Calculated properties

| crystal | symmetry | system | functional | calculated direct band gap [eV] |
|---|---|---|---|---|
| Sc4In3GaO12 | P-1 | - | DD-RSH-CAM | 5.753 |
| Al5NAs4 | Imm2 | on the lattice of Ga5NAs4 | HSE06 | 0.732 |
| Cu2HOCl | P4mm | - | PBE0 | 3.161 |
| Ag1 Cl4 Li3 | R3m | under biaxial strain of -1% in the (0001) plane | GW (G0W0 from HSE06) | 5.541 |